We ran SevenNet-0 (machine-learned potential) on trigonal In6AsSb5 (P3m1, #156) and found that its elastic constant C44 is 11.70 GPa, its Poisson's ratio (Hill average) is 0.349, its Vickers hardness (empirical estimate) is 1.923 GPa, its longitudinal speed of sound in a polycrystal is 3.200 km/s, its transverse speed of sound in a polycrystal is 1.540 km/s and its elastic Debye temperature is 157.0 K.
When rhombohedral Zn5S4Se (R3m, #160) (external pressure of 3 GPa) is calculated with PBE+D4, the mean electron mass is 0.17 electron masses.
When CoFe (P-6m2) is calculated with LDA (remark: doubtful), the density of states within about 0.2 eV of the Fermi level is 1.811 states/eV per atom and the mean Fermi velocity is 2.529 10⁵ m/s.
When PdMg2 (Fm-3m) is calculated with PBE, the density is 4.075 g/cm³, the mean distance to the nearest neighbour is 2.737 Å, the lattice constant a is 6.322 Å and the mean distance from the Mg site to its 4 nearest neighbours is 2.737 Å.
When trigonal In2GaAl3N6 (P3m1, #156) is calculated with LDA, the shear modulus (Hill average) is 152.6 GPa, the Young's modulus (Hill average) is 377.3 GPa, the elastic constant C11 is 465.9 GPa, the elastic constant C12 is 143.5 GPa and the elastic constant C13 is 97.89 GPa.
When rhombohedral RuCo (R-3m, #166) is calculated with PBEsol (remark: not the ground state), the density is 11.21 g/cm³, the mean distance to the nearest neighbour is 2.540 Å, the lattice constant a is 2.578 Å, the lattice constant c is 12.35 Å and the mean distance from the Co site to its 12 nearest neighbours is 2.559 Å.
We ran PBEsol on rhombohedral CdMnSeTe (R3m, #160) (FM ordering) and found that its net moment is 1.2 μB per atom.
We ran r2SCAN on orthorhombic TiVSi4 (F222, #22) ((100)-plane biaxial strain: -2%) and found that its longest distance from Si to its first shell of neighbours is 2.736 Å and its strain normal to the (100) plane is 0.661 %.